Calculated properties

Calculations on Al5P2As2Sb [No. 44] with HSE06 yield a theoretical minimum direct energy gap of 1.686 eV. With rev-vdW-DF2, we obtain for Li4NCl [No. 166] (remark: doubtful) a hole conductivity effective mass (directional harmonic mean) of 0.970 m0. With r2SCAN+D4, we obtain for Sr2CaB2O6 [C2/m] (remark: doubtful) a hole conductivity effective mass (directional harmonic mean) of 1.667 m0. With WC, we obtain for Y2TiNbGe2 [No. 115] a theoretical energy gap of 0.00 eV. Calculations on CaMg6Sc [No. 187] with PET-OMat-S (machine-learned potential) yield a volume per atom of 24.6 Å³ per atom. With TM, we obtain for Mo4RuAlN2 [No. 187] (constrained to the Ti4RuAlN2 lattice) an electronic DOS in a window of about ±0.2 eV centered on the Fermi energy of 0.881 states/eV per atom. With r2SCAN+SOC, we obtain for Ag4SrSb2 [No. 166] (constrained to the Ag4SrAs2 lattice) an electronic DOS in a window of about ±0.2 eV centered on the Fermi energy of 0.153 states/eV per atom. With PBEsol, we obtain for TiRhAu [No. 15] an electronic DOS in a window of about ±0.2 eV centered on the Fermi energy of 0.507 states/eV per atom, a Hill shear modulus of 54.15 GPa, an aggregate Young's modulus Y (VRH) of 149.0 GPa, a Poisson's ratio (Hill) of 0.376, a longitudinal acoustic velocity (polycrystalline average) of 4.645 km s⁻¹ and a polycrystalline transverse sound velocity of 2.070 km s⁻¹. With HSE06, we obtain for D022 VNi3 [No. 139] an electronic DOS in a window of about ±0.2 eV centered on the Fermi energy of 0.353 states/eV per atom and a Fermi velocity averaged over the Fermi surface of 4.606 10⁵ m/s. With MACE-MPA-0 (machine-learned potential), we obtain for MnRuBi4 [No. 10] (remark: not the ground state) a volume per atom of 25.5 Å³ per atom. Calculations on Ga3AlSb3N [No. 25] with MACE-MPA-0 (machine-learned potential) yield an E_form of -0.11 eV/atom. Calculations on Pb2Ge3C [No. 44] with HSE06 yield a lowest zone-center optical phonon frequency (negative if imaginary) of 19.74 cm⁻¹.